{"formula": "tetragonal Mn5SiB2", "sg": "I4/mcm", "case": "(114) surface plane", "xc": "r²SCAN", "surface energy [J/m2]": 2.38}
{"formula": "tetragonal La2Bi2Ti2O3", "sg": "I4/mmm", "xc": "r²SCAN", "formation energy [eV/atom]": -2.34}
{"formula": "hexagonal YRu3B2", "sg": "P6/mmm", "xc": "r²SCAN+rVV10", "net magnetic moment [μB/atom]": 0.00}
{"formula": "ReB3", "sg": "P-6m2", "xc": "PBEsol", "formation energy [eV/atom]": -0.33}
{"formula": "tetragonal Fe3Cu3Zn2", "sg": "P4/mmm", "xc": "r²SCAN, harmonic", "lowest optical phonon at Γ (negative if imaginary) by r2SCAN [cm⁻¹]": 88, "highest phonon at Γ without the LO shift by r2SCAN [cm⁻¹]": 279, "lowest phonon among the waves that double the cell (negative if imaginary) by r2SCAN [cm⁻¹]": 46, "most imaginary phonon (negative, or 0 if there is none) by r2SCAN [cm⁻¹]": 0, "top of the phonon spectrum by r2SCAN [cm⁻¹]": 299, "mean phonon frequency by r2SCAN [cm⁻¹]": 174}
{"formula": "triclinic Pb5Bi4SnGeTe13", "sg": "P1", "xc": "r²SCAN", "volume [Å³/atom]": 35.7}
{"formula": "triclinic Sn16Te7O40", "sg": "P1", "xc": "r²SCAN+rVV10 with the gap of HSE06, with independent particles", "film's extinction coefficient k at 193 nm": 0.77, "film's refractive index n at 193 nm": 2.09}
{"formula": "rutile SnO2", "case": "(210) surface plane", "xc": "r²SCAN+rVV10", "surface energy [J/m2]": 1.84}
{"formula": "Sr2MgTeO6", "sg": "I4/m", "xc": "r²SCAN", "volume [Å³/atom]": 12.4}
{"formula": "hexagonal Ba3La2Ce3O12", "sg": "P-62m", "xc": "r²SCAN", "formation energy [eV/atom]": -3.43}
{"formula": "Mg11SnAs8", "sg": "P-3m1", "case": "temperature: 900, bands: hse06, carriers: electrons, doping: 19", "xc": "strained cells' stresses (r²SCAN+rVV10)", "longitudinal modulus, as AMSET was given it [GPa]": 96}
{"formula": "Zr3BSe2", "sg": "P63/mmc", "xc": "r²SCAN", "resistivity at 300 K of a square wire 8 nm wide in r2SCAN [μΩ cm]": 30.9}
{"formula": "tetragonal Rb2Li2Mg3H4F6", "sg": "I4/mmm", "xc": "HSE06", "computed least direct gap [eV]": 6.18, "computed band gap with spin-orbit coupling [eV]": 6.14}
{"formula": "paracostibite (CoSbS)", "case": "temperature: 900, bands: hse06, carriers: electrons, doping: 19", "xc": "phonons at Γ and the response to a field (r²SCAN)", "static permittivity, as AMSET was given it": 26.4, "polar phonon's effective energy [meV]": 30}
{"formula": "hexagonal Hf2B2Bi", "sg": "P-6m2", "xc": "Meep, on r²SCAN", "wire-grid extinction ratio at 365 nm [dB]": 28.9, "wire-grid transmittance at 365 nm [%]": 65}
{"formula": "trigonal Te4S", "sg": "P3_221", "case": "temperature: 300, bands: hse06, carriers: holes, doping: 19", "xc": "r²SCAN's bands fitted to HSE06's (with spin-orbit coupling)", "band gap of the bands used, in HSE06 with spin-orbit coupling [eV]": 0.90}
{"formula": "tetragonal GeMo2O6", "sg": "P4_2/mnm", "xc": "r²SCAN+rVV10", "shear modulus [GPa]": 113, "Young's modulus [GPa]": 298}
{"formula": "NdCrGeO5", "sg": "Pbam", "xc": "r²SCAN", "remark": "4f moments left out", "net magnetic moment [μB/atom]": 0.00}
{"formula": "SnBi6Sb2Se", "sg": "C2", "xc": "r²SCAN+rVV10", "remark": "only rough, in a semimetal", "ratio of the second-greatest to the greatest of the three principal plasma energies": 0.79}
{"formula": "Cu3AlTe2I2", "sg": "P-4m2", "xc": "r²SCAN", "volume [Å³/atom]": 27.4}
{"formula": "hexagonal Li2Nb3O6", "sg": "P6_3/mcm", "xc": "PBEsol", "density [g/cm³]": 5.61, "energy above competing phases [meV/atom]": 25, "states at Fermi level [per eV per atom]": 0.21}
{"formula": "orthorhombic ReO2", "xc": "LDA", "shear modulus [GPa]": 170, "Young's modulus [GPa]": 434}
{"formula": "TaSbO4", "sg": "C2/c", "xc": "r²SCANh", "net magnetic moment [μB/atom]": 0.00}
{"formula": "La3Al2O7", "sg": "I4/mmm", "xc": "r²SCAN+rVV10", "formation energy [eV/atom]": -3.56}
{"formula": "orthorhombic PbSn2TeSe2", "sg": "Pnma", "xc": "r²SCAN+rVV10", "energy above competing phases [meV/atom]": 28}
{"formula": "tetragonal Zn2GeSiAs4", "sg": "I-4", "case": "(102) surface plane", "xc": "r²SCAN", "surface energy [J/m2]": 0.78}
{"formula": "cubic La4GeSe3", "sg": "Pm-3m", "xc": "r²SCAN+rVV10", "density [g/cm³]": 6.25, "energy above competing phases [meV/atom]": 9, "cohesive energy [eV/atom]": 5.65, "states at Fermi level [per eV per atom]": 0.44}
{"formula": "rhombohedral GeSe", "sg": "R-3m", "xc": "r²SCAN+D4", "formation energy [eV/atom]": -0.24, "measured": "GeSe (Pnma): formation enthalpy -50.3 kJ/mol, or -0.26066 eV/atom (298.15 K)"}
{"formula": "monoclinic TlVCl6", "sg": "C2/c", "xc": "HSE06", "computed band gap [eV]": 1.66}
{"formula": "tetragonal Ti2Co4BeSi", "sg": "I4_1/amd", "xc": "r²SCAN", "formation energy [eV/atom]": -0.52}
{"formula": "TiTa3O6", "sg": "R-3", "case": "no spin", "xc": "HSE06", "computed least direct gap [eV]": 1.42, "density [g/cm³]": 8.80}
{"formula": "orthorhombic SOF2", "sg": "Pmn2_1", "xc": "the Bethe-Salpeter equation for an X-ray absorption spectrum (on r²SCAN's bands)", "cross-section at the first peak of the S K edge by the Bethe-Salpeter equation [Mb]": 0.73}